Simulation summary

At the AM05 level, Mo8C3P (P422) (remark: doubtful: it includes the strain energy of another functional's geometry) shows an energy of mixing from Mo2P and Mo2C in the I4/mcm structure of 53.58 meV/atom.
According to r2SCAN+D3(BJ)-ATM, the (11-20) surface of BaMoF6 (R-3m) (7.5 Å film) has a surface energy of 0.19 J/m².
At the PBEsol level, a vanadium dopant on a manganese site in LaMnSiN (P4/nmm) (1 of 8 replaced) shows a substitution energy of 0.23 eV.
At the PBEsol+DMFT level, Hg_Au in TiAu2Cu (P4/mmm) (1 of 16 replaced) shows a largest lasting moment of a d shell in the paramagnet of 0.516 μB and a largest instantaneous moment of a d shell of 1.706 μB.
According to PET-OMAD-S (machine-learned potential), Mg_Al (site 3 of 4) in GaAl2N2P (P3m1) (1 of 16 replaced) has a substitution energy of 0.31 eV.
According to WC, L12 TiRh3 has a density of states within about 0.4 eV of the Fermi level of 0.908 states/eV per atom.
At the MVS level, the (001) surface of YAu3 (Pmmn) (15.3 Å film) shows a work function of 3.52 eV.
According to HSE06, Sb_P in V5P3 (P63/mcm) (1 of 12 replaced) has a substitution energy of 3.47 eV.